Simulation summary

Sr2Pd3In in No. 166
functional: r2SCAN+D3(BJ)-ATM
electronic density of states near the Fermi level (within about 0.2 eV): 0.408 states/eV per atom

Ba2TiTaO6 in No. 225
functional: PBEsol
electronic density of states near the Fermi level (within about 0.2 eV): 0.215 states/eV per atom
G_Hill: 106.8 GPa
polycrystalline Young's modulus (Hill): 267.8 GPa
C11: 333.2 GPa
C12: 105.3 GPa
C44: 102.3 GPa

Zr2N2Te in No. 194, at p = 15 GPa
functional: WC
electronic density of states near the Fermi level (within about 0.2 eV): 0.089 states/eV per atom

TiZnIn2 in P4/mmm, on the lattice of ScZnIn2
functional: r2SCAN
electronic density of states near the Fermi level (within about 0.2 eV): 0.356 states/eV per atom
orientationally averaged unscreened plasma frequency: 4.327 eV
Drude plasma frequency for light polarized in the basal plane: 4.312 eV
ħω_p,c: 4.356 eV
direction-averaged ρλ: 18.25 10⁻¹⁶ Ω m²
in-plane ρ0 × λ (⊥ c): 18.01 10⁻¹⁶ Ω m²

BaAl2 in No. 227
functional: WC
electronic density of states near the Fermi level (within about 0.2 eV): 0.585 states/eV per atom

SnGe5Si2 in No. 35, +1.5% (001) biaxial strain
functional: LDA
electronic density of states near the Fermi level (within about 0.2 eV): 0.037 states/eV per atom
energy difference ΔE with respect to the unstrained lattice: 3.953 meV atom⁻¹
average of the two in-plane principal stresses (tension taken as positive): 1.788 GPa

Mg2LuAg in No. 216
functional: r2SCAN
electronic density of states near the Fermi level (within about 0.2 eV): 0.532 states/eV per atom
average band velocity magnitude at EF: 5.306 10⁵ m/s
orientationally averaged unscreened plasma frequency: 4.589 eV
direction-averaged ρλ: 14.96 10⁻¹⁶ Ω m²

1T-niobium(IV) selenide, +1.5% [1-100] uniaxial strain, lateral dimensions fixed
functional: r2SCAN+D3(BJ)
electronic density of states near the Fermi level (within about 0.2 eV): 0.625 states/eV per atom
average band velocity magnitude at EF: 4.377 10⁵ m/s
energy difference ΔE with respect to the unstrained lattice: 1.592 meV atom⁻¹
applied uniaxial stress (σ > 0 for tension): 1.942 GPa